Compound & Symmetry & Case & observed & Theory & Remark & Result \\
\hline
Mn$_2$SnF$_6$ & P$\bar{3}$1m & - & - & PBEsol+DMFT & - & maximum long-time d-shell magnetic moment in the paramagnetic phase 4.917 μB; largest equal-time local magnetic moment of any d shell 4.925 μB \\
Co$_2$Zr$_2$HfSc$_2$ & P1 & under uniaxial strain of -1% in the [100] direction & - & DFT-HSE06 & - & theoretical VBM–CBM gap 0.00 eV \\
TiC & P$\bar{6}$m2 & fixed MoC cell & - & DFT-r2SCAN & doubtful & average Fermi velocity 2.855 10⁵ m/s \\
CdMgS$_2$ & P4/mmm & P = 3 GPa & - & LDA (VWN) & - & theoretical VBM–CBM gap 0.00 eV \\
Mo$_3$W & P2$_1$/m & - & - & DFT-r2SCAN & - & V/N 16.1 Å³ per atom \\
HfAg$_3$NaTe$_4$ & P$\bar{4}$3m & - & - & SevenNet-l3i5 (machine-learned potential) & - & bulk modulus K 28 GPa \\
LiSrAs & P6$_3$/mmc & - & - & vdW-DF-C09 & - & θ$_D$^el 351.6 K \\
Ti$_4$ZrSe$_{10}$ & P$\bar{3}$m1 & - & - & HISS & doubtful & theoretical VBM–CBM gap 0.47 eV \\
CsCl-type LaMg & - & - & formation enthalpy = -24.3 kJ/mol (β-brass type, 292 K) & DFT-PBEsol & - & E$_f$ -0.09 eV/atom \\
Pd$_6$CrY & P4/mmm & - & - & DFT-HSE06 & not the ground state; doubtful: it includes the strain energy of another functional's geometry & E$_f$ -0.62 eV/atom \\
C8H6CrSe4 & P-1 & - & - & evGW0@r2SCAN & - & theoretical smallest valence-to-conduction band gap at the same k-point 3.035 eV \\
Ni$_5$Ir & P$\bar{6}$2m & +1.5% equibiaxial strain in (0001) & - & DFT-r2SCAN & - & theoretical VBM–CBM gap 0.00 eV \\
FePt2Ni & I4/mmm & - & - & DFT-PBEsol & doubtful & magnetocrystalline anisotropy K per atom (K > 0 for an easy axis) 0.731 meV per atom; magnetocrystalline anisotropy energy density (positive for an easy axis) 8.920 MJ/m³; element-resolved orbital moment for the most magnetic element 0.085 μB \\
ZnSiSe & P3m1 & P = 1 GPa & - & DFT (LDA) & - & mean density of states in a window of roughly ±0.2 eV centred on E$_F$ 0.311 states/eV per atom; average Fermi velocity 8.884 10⁵ m/s \\
Ti$_2$Si$_5$C$_7$ & R3m & -0.75% equibiaxial strain in (0001) & - & DFT-r2SCAN & - & hole eff. mass (directional harmonic avg.) 0.851 m_e; strain energy per atom 2.009 meV per atom; average in-plane normal stress (+ tensile, − compressive) -3.788 GPa \\
cubic perovskite TiSnO$_3$ & - & Pm-3m starting model & - & DFT-PBEsol & - & energy difference ΔE with respect to the P4mm phase 75.43 meV per atom \\
Cu$_5$NiCo$_4$ & P3m1 & - & - & MACE-MPA-0 (machine-learned potential) & - & polycrystalline shear modulus in the Voigt-Reuss-Hill approximation 62.33 GPa; polycrystalline Young's modulus (Hill) 165.3 GPa; C$_{11}$ 263.2 GPa; C$_{12}$ 143.3 GPa; C$_{13}$ 82.74 GPa; C$_{33}$ 286.0 GPa \\
C4H12Br4FeAs & F-43m & - & - & rVV10 & - & hole eff. mass (directional harmonic avg.) 1.052 m_e; polycrystalline shear modulus in the Voigt-Reuss-Hill approximation 5.38 GPa; polycrystalline Young's modulus (Hill) 13.76 GPa; C$_{11}$ 17.28 GPa; C$_{12}$ 6.95 GPa; C$_{44}$ 5.52 GPa \\
Pt & Fm-3m & -1.2% uniaxial strain along [001] & - & DFT-HSE06 & doubtful: the run may have ended in a false, metastable or unconverged electronic or spin state & mean density of states in a window of roughly ±0.2 eV centred on E$_F$ 1.381 states/eV per atom; average Fermi velocity 6.635 10⁵ m/s \\
Sn$_2$CdMgCs$_4$ & C2/m & - & - & DFT-PBEsol & - & E$_f$ -0.21 eV/atom \\
Pr$_2$O$_3$ & P$\bar{3}$m1 & -3.6% (11$\bar{2}$0) biaxial strain, out-of-plane dimension fixed & - & DFT-PBEsol & - & magnetic moment per atom 0.80 μ_B/atom \\
C34H44 & P-1 & at 1.5 GPa & - & DFT (LDA) & - & theoretical VBM–CBM gap 1.43 eV \\
In$_2$NP & P3m1 & P3m1-type order, 50% pairs of dissimilar atoms & - & vdW-DF3-opt2 & doubtful: it includes the strain energy of another functional's geometry & configurational energy relative to the ordered P3m1 structure containing 25% unlike pairs 16.09 meV per atom \\
CsBaHgBi & F-43m & - & - & WC & - & E$_f$ -0.56 eV/atom \\